Computed values

DFT (LDA) predicts that a Zr dopant on a Cu site (Zr_Cu) in 2H-copper aluminum dioxide (P63/mmc) (substituted fraction x = 1/8) (remark: doubtful: it includes the strain energy of another functional's geometry) has a substitution energy of 0.31 eV. DFT (r2SCAN) gives the (110) surface of MgTiZn2 (Fm-3m) (8.9 Å film) (remark: doubtful) a DOS within ~0.2 eV of EF of 0.706 states/eV per atom. hybrid DFT (HSE06) predicts that MgPb2Sn2Se5(010) surface (Imm2) (12.0 Å thick film) has an average nearest-neighbor distance ⟨dNN⟩ of 2.746 Å, a separation of the film's two opposite outermost atomic planes of 9.900 Å and a min. internuclear distance of 2.667 Å. vdW-DF3-opt2 predicts that an In dopant on a Sn site (In_Sn) (site 1 of 2) in Ni8AgCu4Sn3 (Pmmm) (substituted fraction x = 1/6) (remark: doubtful: it includes the strain energy of another functional's geometry) has a substitution energy of 0.25 eV.